Calculated properties

| formula | symmetry | theory | lowest optical phonon at the zone centre (negative if imaginary) [cm⁻¹] |
|---|---|---|---|
| CuH$_{12}$N$_{2}$O$_{6}$Pb | P$\bar{1}$ | SevenNet-0+D3(BJ) (machine-learned potential) | 77.12 |
| Sc$_{2}$SnTe$_{4}$ | I$\bar{4}$m2 | PET-OMAD-S (machine-learned potential) | 26.15 |
| In$_{4}$S$_{2}$SeTe | P3m1 | PET-OMAD-S+D3(BJ) (machine-learned potential) | 23.26 |
| Cl$_{6}$Cs$_{2}$GeSn | P4/mmm | PBEsol | -149.0 |